Computed values

When a 180° ferroelectric domain wall lying in the (21-30) plane of wurtzite ZnO (IDB* with kinks 2.5 u.c. apart, migration step = shift of the existing kinks) is calculated with r2SCAN+rVV10, the mean Zn bond length inside a domain is 1.967 angstrom, the mean bond length d<sub>av</sub> of Zn in the domain-wall layer is 1.965 angstrom and the d<sub>mean</sub>(Zn) at the domain-wall-motion transition state is 1.974 angstrom.
When a 180° ferroelectric domain wall lying in the (10-10) plane of wurtzite ZnS (zigzag 180° wall with IDB* atomic structure, -4% biaxial strain ⊥ P<sub>s</sub>) is calculated with r2SCAN+rVV10, the mean Zn bond length inside a domain is 2.287 angstrom, the mean bond length d<sub>av</sub> of Zn in the domain-wall layer is 2.278 angstrom and the d<sub>mean</sub>(Zn) at the domain-wall-motion transition state is 2.258 angstrom.
We ran r2SCAN+rVV10 on a 180° ferroelectric domain wall lying in the (10-10) plane of wurtzite Zn<sub>0.833</sub>Be<sub>0.167</sub>O (zigzag inversion domain boundary (IDB*), single random configuration of 216 sites) and found that its mean Zn bond length inside a domain is 1.963 angstrom, its mean Be bond length inside a domain is 1.689 angstrom, its mean bond length d<sub>av</sub> of Zn in the domain-wall layer is 1.960 angstrom and its mean bond length d<sub>av</sub> of Be in the domain-wall layer is 1.680 angstrom.
When perovskite SrTiO3 with 1 Zn for Ti and 2 Ta for Ti in 8 formula units (lowest arrangement found, stress-free, space group P1) is calculated with r2SCAN+rVV10 (remark: not checked against measurements; its symmetry isn't settled), the mean zinc–ligand distance is 2.046 angstrom, the smallest nearest-neighbor distance around Zn is 2.040 angstrom, the effective coordination number (ECN) of zinc is 6, the maximum zinc offset with respect to its site in the ideal structure is 0.01 angstrom and the maximum oxygen offset with respect to its site in the ideal structure is 0.33 angstrom.